Computed values

Crystal, Space group, Case, Functional, Result
CaNi2Pd, R-3m, -, r2SCAN + spin-orbit coupling, magnetocrystalline anisotropy energy per unit volume -0.61 MJ/m³; magnetocrystalline anisotropy energy -0.12 meV per magnetic atom
TiSc2CaO6, R3, "Al-for-Ti substitution, at the allowed chemical potentials that minimize its formation energy", r2SCAN with HSE06 band edges, formation energy ΔEf with the Fermi level at the center of the bandgap 0.27 eV